Crystal	Space group	Case	Method	Remark	Result
IrI3* dissociation to IrI2* + I* at the (111) surface of iridium	-	-	optB88-vdW//rev-vdW-DF2	this method puts whole depositions too far uphill	energy of reaction with all species adsorbed separately 0.05 eV
the aqueous reaction SiHF(SiH3)2 + H2O → SiHF(OH)(SiH3) + SiH4	-	undissociated molecules at 1 mol/L in pure water, no explicit solvent	DLPNO-CCSD(T)/CBS//B3LYP-D4 plus ωB97M-V/SMD solvation	checked against only a few measurements	ΔG at 25 °C -107.0 kJ/mol
gas-phase reaction Rh(thd)3 → Rh(thd)2 + thd	-	thd: 2,2,6,6-tetramethyl-3,5-heptanedionato	a collision-limit estimate on ωB97M(2)//PBE0-D3(BJ)	not checked against measurements	log10 of the upper limit to the high-pressure-limit rate constant (s⁻¹) at 200 °C -13.7; log10 of the upper limit to the high-pressure-limit rate constant (s⁻¹) at 300 °C -7.3; log10 of the upper limit to the high-pressure-limit rate constant (s⁻¹) at 400 °C -2.7
Σ3 [1-10] asymmetric tilt grain boundary with (22-1)/(001) boundary planes in fcc Rh	-	-	PBEsol	the same calculation in r2SCAN missed its lab check	GBE (grain boundary energy) 1.275 J m⁻²
wurtzite AlN	P63mc, #186	nitrogen vacancy (V_N), charge -2, spin 1/2, about Cs symmetry, nucleus: Al with 3 N at 1.95 to 1.96 Å, 2.69 Å from the atom with the most spin, mean of 2 alike	r²SCAN on HSE06 geometries	-	integrated spin magnetization in the atom's Voronoi volume 0.160 electrons
amorphous TiO2 surface with an OH density of 4.1 nm⁻²	-	H2O adsorbed on a full inhibitor layer of bis(dimethylamino)dimethylsilane (bound by SiMe2(NMe2)2 + H* → SiC4H12N* + C2H7N; 2.0 per nm²), cell footprint 1.46 nm², gas pressure set to 10 Pa	transition-state theory on HSE06-D3(BJ)//r²SCAN+rVV10	r2SCAN+rVV10 missed its lab check on layers' densities and losses; one patch of a glass that a learned potential made	lg θeq for molecular adsorption at 250 °C, with no reactions considered -6.7
α-cristobalite SiO2(101) slab terminated by 2.4 Me3SiO and 2.4 OH groups per nm² of surface	-	Cl atom (bonded to Si of the surface) of reacted BCl3 (split into CH3BCl2 (with CH3 from the slab, with no bond to the surface) and Cl (on Si)), adsorbate coverage of 0.61 per nm²	r²SCAN on r²SCAN+rVV10 geometries	one of several forms of this termination; other products may be lower	Bader effective charge of chlorine in the ground state -0.77 e; final-state partial charge on Cl from Bader analysis, including the charge of the core hole 0.01 e; adsorbate Bader electron gain in the core-hole state (overstates charge transfer) 0.19
O in place of one Ti atom 1.0 Å below the Si-terminated C49-TiSi2(021) surface	-	axes a < c < b, O relaxes off the site	BEEF-vdW on rescaled rev-vdW-DF2 geometries	the same calculation in rev-vdW-DF2 missed its lab check on pure metals; the real surface would probably be partly covered by its own adatoms	formation energy of substitutional O on the Ti site relative to H2O(g) − H2(g) and Ti(s) 1.90 eV; segregation energy ΔE_seg referenced to a like site 4.5 Å beneath the surface (negative values favour this site) -1.73 eV
amorphous indium zinc oxide with an atomic In:Zn ratio of 1:3	-	Zn atom (neighbours O at 1.97, 1.97, 2.00 and 2.04 Å; nearest metal Zn at 2.87 Å; 3.69 Å from the defect) at an O vacancy (charge +2; the missing O was bonded to 3 In and 1 Zn; nearest metals In at 2.0 Å, In at 2.2 Å, In at 2.6 Å, Zn at 2.8 Å and Zn at 2.9 Å)	LAK ΔSCF on r²SCAN geometries	not checked against measurements; a learned potential made the glass; includes a lasting rearrangement of the glass; without the cell's charged background, about 0.2 eV higher per unit of positive charge	Zn 2p binding energy relative to the average for zinc in the defect-free film 0.10 eV
oxygen vacancy near the Si4O5N2/Si(001) interface	-	1.9 Å into the amorphous Si4O5N2 from interface 1, total charge 0, reaction: among the atoms of Si-Si + H2O, a step that breaks Si-Si and O-H and forms Si-H and Si-H	RPBE	one path at one site in one model; not checked against measurements	ΔE_rxn 0.16 eV
bromine transfer from adsorbed SiBr4 to the Si-terminated HfSi(210) surface (b < c < a setting) to form adsorbed SiBr3	-	-	r²SCAN+rVV10//rev-vdW-DF2	the same calculation in rev-vdW-DF2 missed its lab check	energy barrier for the surface reaction from the adsorbed initial state 0.21 eV; apparent activation barrier, referenced to the gas-phase reactant -0.67 eV
CO adsorbed on Al-terminated γ-TiAl(110)	-	supercell area of 1.37 nm²	rev-vdW-DF2	not checked against measurements	adsorption energy per adsorbate averaged over the adlayer, 10.2 per square nanometre, negative if bound -1.16 eV; adsorption energy per adsorbate averaged over the adlayer, 13.1 per square nanometre, negative if bound -1.00 eV; adsorption energy per adsorbate averaged over the adlayer, 16.1 per square nanometre, negative if bound -0.87 eV; adsorption energy per adsorbate averaged over the adlayer, 17.5 per square nanometre, negative if bound -0.82 eV
SiO2 on InGaZnO4 (both amorphous)	-	O atom (bonded to 1 Si at 1.60 Å and 1 In at 2.07 Å with an angle of 131°; 5.4 Å from the defect's centre; 0.1 Å into the amorphous InGaZnO4 from the interface) at an O vacancy with added N (charge -1; 0.9 Å into the amorphous InGaZnO4 from the interface) in a stack	HSE06	one small model of the interface	q_O (IAO, ground state) -0.90 e
180° domain boundary on (11-20) in wurtzite ZnSe	-	a-plane (armchair) inversion domain boundary, +3% basal-plane biaxial strain	LDA on r²SCAN+rVV10 geometries	not checked against measurements	domain wall energy 137.8 mJ/m²; barrier to domain-wall propagation by one step, whole wall moving together 117.9 mJ/m²
AlIr	Pm-3m, #221	Cl bound to the Ir vacancy	r²SCAN+rVV10 on rescaled r²SCAN geometries	not checked against measurements; the real crystal is probably full of vacancies, unlike this ideal one; the small cell strains the interstitial, raising its energy	common logarithm of the vacancy content per matrix atom that puts half of the Cl in Cl–vacancy complexes at 100 °C -65.2; common logarithm of the vacancy content per matrix atom that puts half of the Cl in Cl–vacancy complexes at 400 °C -36.6; common logarithm of the vacancy content per matrix atom that puts half of the Cl in Cl–vacancy complexes at 800 °C -23.3
a-Si3N4 with 4.3 NH2/nm² and 4.3 NH/nm²	-	reaction [C5H9O2]* + MoCl5 → Cl* + [C5H9O2]MoCl4 at a full inhibitor layer of pivalic acid (bound by tBuCOOH + NH2* → C5H9O2* + NH3; 3.4 per nm²), surface cell area 1.16 nm²	r²SCAN+rVV10	not checked against measurements; from a constrained structure, not a true saddle; its edge-sharing tetrahedra may be unusually reactive; one patch of a glass that a learned potential made; the slab has a lower form	ETS − E(separated reactants) 5.05 eV; activation barrier from the adsorbed state 5.58 eV
gas-phase reaction BCl2(OtBu) → BCl(OtBu) + Cl	-	-	a collision-limit estimate on PBE0-D3(BJ)	not checked against measurements	log10 of the upper limit to the high-pressure-limit rate constant (s⁻¹) at 200 °C -36.0; log10 of the upper limit to the high-pressure-limit rate constant (s⁻¹) at 300 °C -26.6; log10 of the upper limit to the high-pressure-limit rate constant (s⁻¹) at 400 °C -20.1
m-ZrO2	-	manganese substituting for zirconium (Mn_Zr), most stable configuration of each charge state	DD-r²SCAN	not checked against measurements	defect relaxation volume for q = 0 -5.5 Å³
atomic O adsorbed on bare NiSi(010), in the setting Pnma, whose b is the shortest axis	-	0.89 adsorbates per nm²	RPBE	not checked against measurements; the thin slab distorts; the surface is metastable, as it has a lower form; a bond of the surface opens	ΔE_ads (negative means binding) -5.95 eV; adsorption energy E_ads, with ½ E(O2) as the adsorbate reference -3.05 eV
layered hexagonal (held flat) AlN with Mg on 25% of the cation sites and Mo on 8.33% of the cation sites	-	stress-free, one quasi-random Al32Mg12Mo4N48 cell	PBEsol	not checked against measurements; a structure wasn't relaxed in its final electronic state; a structure has almost no gap, so the k-mesh may be too coarse; sensitive to the k-mesh or electronic state	ΔE relative to wurtzite 68.1 meV per formula unit
Ga2O3 in the amorphous phase	-	O atom (neighbours Ga at 1.83 Å (which has 4 O), Ga at 1.87 Å (5 O), Ga at 2.19 Å (5 O)), melt-quench model no. 3, without defects, 1 eV smearing, energy calibration from the experimental ZnO peak position	r²SCAN with a full core hole	such values missed their lab check; a learned potential made the glass	oxygen K-edge photoabsorption onset (defined by σ reaching 0.25 Mb) 532.04 eV; O K-edge XAS centroid (528–548 eV) 538.86 eV; O K-edge XAS peak position (1st of 6 peaks) 534.9 eV; energy of the 2nd of 6 peaks in the O K-edge XANES 537.3 eV; photon energy at the 3rd of 6 O K-edge absorption maxima 540.1 eV; O K-edge XANES peak energy (peak 4 of 6) 542.6 eV
Ta(CH3)2Cl(ads) → Ta(CH3)Cl(ads) + CH3(ads) on ε-TaN(10-11) (N termination)	-	-	rev-vdW-DF2	this method missed its lab check	energy barrier for the surface reaction from the adsorbed initial state 0.25 eV
Ge-H bond cleavage in GeH(SiH3)F-H (SiGe cluster model) by aqueous OH⁻	-	associative attack at 1 molar etchant, with 3 more water molecules included explicitly	LC-ωPBE-D3(BJ)/SMD//B3LYP-D4	this method missed its lab check	ΔGRC relative to isolated reactants (T = 25 °C) 34.9 kJ/mol; Gibbs free energy of the first intermediate (adduct) relative to the separated reactants at 25 °C -4.8 kJ/mol; relative free energy of the bond-cleaved second intermediate bearing a new group on its center (25 °C, sum of isolated reactants set to zero) 96.8 kJ/mol; relative Gibbs energy of the post-reaction complex (25 °C, separated reactants as zero) -15.9 kJ/mol
TiN/o-Hf0.5Zr0.5O2/TiN stack in short circuit ((001)-oriented Pca2_1 film, Ti-terminated (111) electrodes)	-	8 cation planes thick, ordered alloy, at +2% biaxial strain, rock-salt TiN strained to fit the film, abrupt single-domain model, polarization counted from cubic fluorite	PBEsol on r²SCAN+rVV10 geometries	not checked against measurements; a band edge is near the Fermi level in r2SCAN+rVV10, so carriers may spill into the film	out-of-plane electric field Ez inside the film (negative if antiparallel to P) -2.2 MV/cm